DFT results

Crystal	System	Method	Remark	N 1s binding energy (referenced to the vacuum level of the adsorbate-free surface, calibrated to one measured line) [eV]
amorphous SiO2 with 4.1 OH groups/nm²	N atom (in a molecule with no bond to the surface; bonded to 2 N; accepting an H bond from O) of intact adsorbed benzotriazole, coverage 0.69 per nm²	r2SCAN ΔSCF on r2SCAN+rVV10 geometries	its lab check passed, but had no case like this; one small patch, and a learned potential made the glass; the surface is metastable, as it has a lower form	406.36